Computed values

DFT (PBEsol) run on ordered Mg0.25Zn0.75Se0.375S0.125Te0.5 (Fmm2, orthorhombic) finished: mixing energy relative to MgZn3Se2Te2 and MgZn3S2Te2 in the Pmm2 structure = 4.770 meV per atom
DFT (r2SCAN) run on ordered Mg0.25Zn0.75Se0.25S0.25Te0.5 (C2, monoclinic) finished: mixing energy relative to MgZn3Se2Te2 and MgZn3S2Te2 in the Pmm2 structure = 0.757 meV per atom